Calculated properties

Task: estimate the HSE06 on r2SCAN geometries result for 3C-SiC (F-43m) containing 3.0×10²¹ cm⁻³ of substitutional Cd_Si (6.25% of the Si sublattice) (regularly spaced neutral dopants, constrained to the pristine r2SCAN cell, no SO coupling) (remark: not checked against measurements; a negative gap means that bands overlap; its carriers are neither clearly free nor bound).
Answer: calculated E$_{LUMO}$ − E$_{HOMO}$ of the doped cell over the sampled k-points -0.376 eV

Q: What does r2SCAN meta-GGA give for Ti-doped 4H-SiC (P6₃mc, 1.3×10²¹ cm⁻³, 2.78% of Si sites substituted) (neutral impurity under periodic boundary conditions, cubic-like (k) site surrounded by 4 C, site-symmetry group 3m, cell held at the undoped r2SCAN lattice, without spin-orbit coupling) (remark: not checked against measurements; another form is close in energy, and other methods may prefer it; other states lie between the host-like edges)?
A: The calculated E$_{LUMO}$ − E$_{HOMO}$ of the doped cell over the sampled k-points is 2.498 eV.

Task: estimate the r2SCAN meta-GGA result for Se-doped 4H-SiC (P6₃mc, 1.3×10²¹ cm⁻³, 2.78% of Si sites substituted) (neutral impurity under periodic boundary conditions, cubic-like (k) site surrounded by 4 C, site-symmetry group 3m, cell held at the undoped r2SCAN lattice, without spin-orbit coupling) (remark: not checked against measurements; another form is close in energy, and other methods may prefer it; other states lie between the host-like edges).
Answer: calculated E$_{LUMO}$ − E$_{HOMO}$ of the doped cell over the sampled k-points 0.081 eV